First-principles data

Crystal; Case; Theory; Remark; Result
adsorbate-free Ru (0001) facet; "C atom (in C2H5S; bonded to 2 H, C and S) of the adsorbed product of the step EtSH → SEt* + H* (EtSH dissociates at a bond to H), θ = 0.99 nm⁻²"; PBEsol ΔSCF on r²SCAN+rVV10 geometries; "not checked against measurements; the product may have lower forms"; core-level C 1s binding-energy shift (relative to C bonded to 2 H, C and S in gaseous EtSH, after adding the adsorbate-free surface's work function) -1.47 eV
O-covered TiN(111) (1 ML O in the sites the next N layer would occupy), 1/3 of the O carrying H; reaction O-H* + HfCl4 → O-HfCl3* + HCl, supercell area 0.93 nm², p_gas = 10 Pa; transition-state theory on r²SCAN+rVV10; "not checked against measurements; other bonds change too"; "Arrhenius desorption energy E_des of the gaseous product, T = 250 °C 0.18 eV; log10 of the prefactor of desorption of the gaseous product in s⁻¹ at 250 °C 14.4; log10 of the rate coefficient for desorption of the gaseous product in s⁻¹ at 250 °C 12.6"